Calculated properties

Compound  Space group  Method  Remark  Net moment [μB/atom]
K2SiH3F3  #160  r2SCAN+rVV10  -  0.00
LiCaP  #62  HSE06+D3  -  0.00
La6PtBr10  #2  r2SCAN+rVV10  -  0.00
Nb6PtAl  #200  r²SCAN  the magnetic order is undecided  0.10
Ba3Au2Sc2O5  #139  r²SCAN  -  0.00
LuAlCO  #164  r²SCAN  -  0.00
CsBeInF4  #62  r2SCAN+rVV10  -  0.00
K2Ag3BH4  #143  r2SCAN+rVV10  -  0.00
Sb4O5  Imm2  r²SCAN  -  0.00
La2Cl3  I4/mmm  r2SCAN+rVV10  the magnetic order is undecided  0.15
MgPtSi  #198  r²SCAN  -  0.00
Hf2V3Os  R-3m  r²SCAN  -  0.00
TiMo2Sn  #139  r²SCAN  -  0.00
SbAsO4  I41  r²SCAN  -  0.00
NaSrN  #129  rev-vdW-DF2  -  0.00
WSb2O6  #4  r²SCAN  -  0.00
Cs2ZnTe2  #72  r2SCAN+rVV10  -  0.00
Ba2NiH6  #225  LDA  -  0.00
LiPt2Ga  I4/mmm  r²SCAN  -  0.00
NaVO3·H2O  #1  r2SCAN+rVV10  -  0.00
barium diazenide  #71  r²SCAN  -  0.00
Li2CaBi2  #139  r²SCAN  -  0.00
TlBaBr3  #148  r2SCAN+rVV10  -  0.00
K2SnO2  P212121  r2SCAN+rVV10  -  0.00